Within r2SCAN+rVV10, anatase-type TiO2 with Ge occupying 1 of the Ti sites in 8 formula units (P-42m structure at its equilibrium lattice parameters) (remark: not checked against measurements) is found to have an effective coordination number of Ge of 6, a largest displacement of Ge from its ideal site of 0.00 Å and a largest displacement of O from its ideal site of 0.08 Å.